At the WC level, HfZnMgO4 in Cm shows an enthalpy of mixing ΔH_mix from the C2/m end members Zn2HfO4 and Mg2HfO4 of 3.375 meV/atom. At the DFT-PBEsol level, a neutral Sc vacancy defect in CrZnScO4 in Imma (28-site supercell) (remark: doubtful) shows a net spin magnetic moment per cell of 0.021 μ_B and a maximum site-projected spin moment of 1.796 μ_B. According to hybrid DFT (HSE06), Ni5Ta(1 1 0) surface in C2/m (12.8 Å thick layer) (remark: doubtful: it includes the strain energy of another functional's geometry) has a γ_surf of 2.57 J m-2. According to DFT-PBEsol, P at the Te position in stannite-type SnCdCu2Te4 (1 out of 16) has a substitution energy of 0.48 eV. According to r²SCAN+rVV10, Zr2Ge(1 0 0) surface in P4/nmm (9.8 Å thick layer) has an average DOS within approximately ±0.2 eV of the Fermi level of 1.077 states/eV per atom. According to PET-MAD-S 1.6 (machine-learned potential), SrLaAgZn in Pm (remark: doubtful: it relaxed to a cell whose proportions differ from the given one's by over 8%) has an enthalpy of mixing ΔH_mix from the Amm2 end members Sr2AgZn and La2AgZn of 11.55 meV/atom. At the DFT (r2SCAN) level, SnAg2BeSe4 in I-42m shows a theoretical HOMO-LUMO gap of 0.158 eV. At the DFT-PBEsol level, a film, in (10-10) orientation, of Sn4CuAuPd2 (~11 Å thick, outermost Sn replaced by In) shows a theoretical energy gap of 0.00 eV. At the DFT (r2SCAN) level, Li at the Mg position in AgLaMgCa in P4mm (1 out of 8) shows a substitution energy of 0.22 eV. At the DFT (r2SCAN) level, Tl3Cs2Br5 in C2/m shows an average volume per atom of 42.1 Å³ per atom. At the TM level, WTi2B2 in P4/mbm shows an average DOS within approximately ±0.2 eV of the Fermi level of 0.456 states/eV per atom. At the DFT-PBEsol level, Sn3O4 in Pbam shows an onset of the high-absorption region (α ≥ 10/μm) of 2.351 eV, a reflectance at 589 nm of 25.08 %, an index of refraction at 589 nm of 2.976, an optical extinction coefficient at a wavelength of 589 nm of 0.282, an index of refraction at 193 nm of 1.990 and an optical extinction coefficient at a wavelength of 193 nm of 1.545.